Task: estimate the MACE-MPA-0 (machine-learned potential) result for MoNi2P2 in P-3m1, no. 164.
Answer: second-order elastic constant C44 78.66 GPa, ν_H 0.342, polycrystalline longitudinal sound velocity 5.932 km s⁻¹, speed of sound (shear waves, polycrystal) 2.911 km s⁻¹ and Debye temperature from elastic wave velocities 413.5 K

Task: estimate the PET-MAD-S 1.6 (machine-learned potential) result for SrBaNI in P-3m1, no. 164.
Answer: second-order elastic constant C44 24.04 GPa, ν_H 0.257, polycrystalline longitudinal sound velocity 3.721 km s⁻¹, speed of sound (shear waves, polycrystal) 2.128 km s⁻¹ and Debye temperature from elastic wave velocities 228.4 K

Task: estimate the PET-OMat-S (machine-learned potential) result for Co2InGe2 in P-3m1, no. 164.
Answer: second-order elastic constant C44 33.03 GPa, ν_H 0.366, polycrystalline longitudinal sound velocity 4.456 km s⁻¹, speed of sound (shear waves, polycrystal) 2.047 km s⁻¹ and Debye temperature from elastic wave velocities 274.8 K

Task: estimate the PET-MAD-S 1.6 (machine-learned potential) result for ScPdIn2 in P4/mmm, no. 123.
Answer: second-order elastic constant C44 48.90 GPa, ν_H 0.315, polycrystalline longitudinal sound velocity 3.994 km s⁻¹, speed of sound (shear waves, polycrystal) 2.075 km s⁻¹ and Debye temperature from elastic wave velocities 255.6 K

Task: estimate the PET-MAD-S 1.6 (machine-learned potential) result for HfSn3S6Se2 in R-3m, no. 166.
Answer: second-order elastic constant C44 24.94 GPa, ν_H 0.249, polycrystalline longitudinal sound velocity 3.949 km s⁻¹, speed of sound (shear waves, polycrystal) 2.282 km s⁻¹ and Debye temperature from elastic wave velocities 259.9 K

Task: estimate the PET-MAD-S 1.6 (machine-learned potential) result for AgHg2AlS4 in I-42m, no. 121.
Answer: second-order elastic constant C44 23.21 GPa, ν_H 0.370, polycrystalline longitudinal sound velocity 3.735 km s⁻¹, speed of sound (shear waves, polycrystal) 1.698 km s⁻¹ and Debye temperature from elastic wave velocities 198.7 K

Q: What does PET-OMAD-S (machine-learned potential) give for CaRh3SiGe in P-6m2?
A: The second-order elastic constant C44 is 85.10 GPa, the ν_H is 0.275, the polycrystalline longitudinal sound velocity is 5.804 km s⁻¹, the speed of sound (shear waves, polycrystal) is 3.231 km s⁻¹ and the Debye temperature from elastic wave velocities is 422.5 K.

Task: estimate the MACE-MPA-0 (machine-learned potential) result for Sc3SiO in P4/mbm, no. 127.
Answer: second-order elastic constant C44 57.14 GPa, max. Γ phonon freq. (computed cell) 421.8 cm⁻¹, ν_H 0.281, polycrystalline longitudinal sound velocity 6.964 km s⁻¹, speed of sound (shear waves, polycrystal) 3.845 km s⁻¹ and Debye temperature from elastic wave velocities 503.3 K

Q: What does PET-OMAD-S (machine-learned potential) give for BAl4N2As3 in I-4m2, no. 119?
A: The second-order elastic constant C44 is 85.53 GPa, the ν_H is 0.296, the empirically predicted hardness H_V is 8.153 GPa, the polycrystalline longitudinal sound velocity is 6.799 km s⁻¹, the speed of sound (shear waves, polycrystal) is 3.659 km s⁻¹ and the Debye temperature from elastic wave velocities is 489.9 K.

Q: What does PET-OMAD-S (machine-learned potential) give for RuNi2Al3 in P4/mmm, no. 123?
A: The second-order elastic constant C44 is 105.6 GPa, the ν_H is 0.280, the polycrystalline longitudinal sound velocity is 6.524 km s⁻¹, the speed of sound (shear waves, polycrystal) is 3.605 km s⁻¹ and the Debye temperature from elastic wave velocities is 518.5 K.

Q: What does PET-OMAD-S (machine-learned potential) give for Cu4HfTe4 in I-42m, no. 121?
A: The second-order elastic constant C44 is 28.84 GPa, the ν_H is 0.302, the polycrystalline longitudinal sound velocity is 3.567 km s⁻¹, the speed of sound (shear waves, polycrystal) is 1.899 km s⁻¹ and the Debye temperature from elastic wave velocities is 218.9 K.

Q: What does PET-OMAD-S+D3(BJ) (machine-learned potential) give for YGa4N5 in I4/m?
A: The second-order elastic constant C44 is 90.20 GPa, the ν_H is 0.260, the polycrystalline longitudinal sound velocity is 6.860 km s⁻¹, the speed of sound (shear waves, polycrystal) is 3.905 km s⁻¹ and the Debye temperature from elastic wave velocities is 593.7 K.

Q: What does MACE-MPA-0 (machine-learned potential) give for MgYNO in P4/mmm?
A: The second-order elastic constant C44 is 115.8 GPa, the ν_H is 0.205, the polycrystalline longitudinal sound velocity is 8.121 km s⁻¹, the speed of sound (shear waves, polycrystal) is 4.948 km s⁻¹ and the Debye temperature from elastic wave velocities is 696.9 K.

Q: What does PBEsol give for LaInAl in P63/mmc, no. 194?
A: The second-order elastic constant C44 is 61.19 GPa, the free-carrier plasma energy averaged over all directions is 3.897 eV, the unscreened plasma energy in the basal plane is 3.386 eV, the mean ρ_0 × λ over crystal directions is 17.07 10⁻¹⁶ Ω m², the ab-plane ρ × λ is 21.25 10⁻¹⁶ Ω m² and the ρ × λ parallel to the c axis is 12.25 10⁻¹⁶ Ω m².

Task: estimate the PET-OMAD-S (machine-learned potential) result for V3WRu2 in P4/mmm, no. 123.
Answer: second-order elastic constant C44 95.99 GPa, ν_H 0.330, polycrystalline longitudinal sound velocity 5.813 km s⁻¹, speed of sound (shear waves, polycrystal) 2.931 km s⁻¹ and Debye temperature from elastic wave velocities 411.1 K

Task: estimate the MACE-MPA-0 (machine-learned potential) result for YAgOTe in R-3m, no. 166.
Answer: second-order elastic constant C44 43.43 GPa, ν_H 0.320, polycrystalline longitudinal sound velocity 3.926 km s⁻¹, speed of sound (shear waves, polycrystal) 2.019 km s⁻¹ and Debye temperature from elastic wave velocities 242.9 K

Q: What does SevenNet-l3i5 (machine-learned potential) give for K2MgGeO4 in I-4, no. 82?
A: The second-order elastic constant C44 is 33.57 GPa, the ν_H is 0.306, the polycrystalline longitudinal sound velocity is 5.345 km s⁻¹, the speed of sound (shear waves, polycrystal) is 2.824 km s⁻¹ and the Debye temperature from elastic wave velocities is 371.7 K.

Task: estimate the SevenNet-0 (machine-learned potential) result for Th2As2Se in P-3m1, no. 164.
Answer: second-order elastic constant C44 20.71 GPa, ν_H 0.419, polycrystalline longitudinal sound velocity 3.554 km s⁻¹, speed of sound (shear waves, polycrystal) 1.328 km s⁻¹ and Debye temperature from elastic wave velocities 148.5 K

Task: estimate the PET-MAD-S 1.6 (machine-learned potential) result for LiYTe2 in R-3m, no. 166.
Answer: second-order elastic constant C44 14.38 GPa, ν_H 0.252, polycrystalline longitudinal sound velocity 3.427 km s⁻¹, speed of sound (shear waves, polycrystal) 1.973 km s⁻¹ and Debye temperature from elastic wave velocities 213.4 K

Q: What does PET-OMat-S+D3(BJ) (machine-learned potential) give for Mg2In2S2Se3 in P-3m1, no. 164?
A: The second-order elastic constant C44 is 9.14 GPa and the ν_H is 0.311.

Task: estimate the MACE-MPA-0 (machine-learned potential) result for YTiS in P4/nmm, no. 129.
Answer: second-order elastic constant C44 43.88 GPa and ν_H 0.253

Task: estimate the SevenNet-l3i5 (machine-learned potential) result for AlB2P2As in I-4m2, no. 119.
Answer: second-order elastic constant C44 75.62 GPa, ν_H 0.302, empirically predicted hardness H_V 9.442 GPa, polycrystalline longitudinal sound velocity 7.954 km s⁻¹, speed of sound (shear waves, polycrystal) 4.235 km s⁻¹ and Debye temperature from elastic wave velocities 574.8 K

Task: estimate the PET-MAD-S 1.6 (machine-learned potential) result for ordered Li0.5Na0.5AlS2 in I-4, no. 82.
Answer: second-order elastic constant C44 29.05 GPa, ν_H 0.318, polycrystalline longitudinal sound velocity 5.760 km s⁻¹, speed of sound (shear waves, polycrystal) 2.978 km s⁻¹ and Debye temperature from elastic wave velocities 356.8 K

Task: estimate the PBEsol result for RuCuAl2 in P63mc, no. 186.
Answer: second-order elastic constant C44 33.18 GPa, ν_H 0.332, polycrystalline longitudinal sound velocity 5.898 km s⁻¹, speed of sound (shear waves, polycrystal) 2.956 km s⁻¹ and Debye temperature from elastic wave velocities 407.4 K

Task: estimate the PBEsol result for InAl2PN2 in P3m1, no. 156.
Answer: second-order elastic constant C44 39.40 GPa, ν_H 0.323, empirically predicted hardness H_V 7.473 GPa, polycrystalline longitudinal sound velocity 6.707 km s⁻¹, speed of sound (shear waves, polycrystal) 3.433 km s⁻¹ and Debye temperature from elastic wave velocities 464.1 K

Task: estimate the MACE-MPA-0 (machine-learned potential) result for CoLi7 in I4/mmm, no. 139.
Answer: second-order elastic constant C44 16.64 GPa, ν_H 0.335, polycrystalline longitudinal sound velocity 4.910 km s⁻¹, speed of sound (shear waves, polycrystal) 2.447 km s⁻¹ and Debye temperature from elastic wave velocities 317.8 K

Q: What does MACE-MPA-0 (machine-learned potential) give for GdSnO in P4/nmm?
A: The second-order elastic constant C44 is 18.21 GPa, the ν_H is 0.324, the polycrystalline longitudinal sound velocity is 3.865 km s⁻¹, the speed of sound (shear waves, polycrystal) is 1.972 km s⁻¹ and the Debye temperature from elastic wave velocities is 236.9 K.

Task: estimate the PET-OMat-S (machine-learned potential) result for MoIr2CuAl4 in P4mm, no. 99.
Answer: second-order elastic constant C44 110.2 GPa, ν_H 0.317, polycrystalline longitudinal sound velocity 5.313 km s⁻¹, speed of sound (shear waves, polycrystal) 2.752 km s⁻¹ and Debye temperature from elastic wave velocities 380.2 K

Task: estimate the PBEsol result for In2AlSbAs2 in P3m1, no. 156.
Answer: second-order elastic constant C44 22.40 GPa, ν_H 0.299, empirically predicted hardness H_V 3.774 GPa, polycrystalline longitudinal sound velocity 4.107 km s⁻¹, speed of sound (shear waves, polycrystal) 2.201 km s⁻¹ and Debye temperature from elastic wave velocities 240.0 K

Task: estimate the PET-OMat-S (machine-learned potential) result for SrOsIrSe6 in P312, no. 149 (remark: doubtful: it relaxed to a cell whose proportions differ from the given one's by over 8%).
Answer: second-order elastic constant C44 17.03 GPa, ν_H 0.370, polycrystalline longitudinal sound velocity 2.457 km s⁻¹, speed of sound (shear waves, polycrystal) 1.114 km s⁻¹ and Debye temperature from elastic wave velocities 127.4 K

Task: estimate the PET-MAD-S 1.6 (machine-learned potential) result for MgAgI3 in R-3, no. 148.
Answer: second-order elastic constant C44 2.64 GPa, ν_H 0.309, polycrystalline longitudinal sound velocity 2.145 km s⁻¹, speed of sound (shear waves, polycrystal) 1.127 km s⁻¹ and Debye temperature from elastic wave velocities 115.1 K

Q: What does PET-OMAD-S (machine-learned potential) give for Ca4BiTe2Cl in I4/mmm?
A: The second-order elastic constant C44 is 16.42 GPa, the ν_H is 0.232, the polycrystalline longitudinal sound velocity is 3.751 km s⁻¹, the speed of sound (shear waves, polycrystal) is 2.215 km s⁻¹ and the Debye temperature from elastic wave velocities is 233.9 K.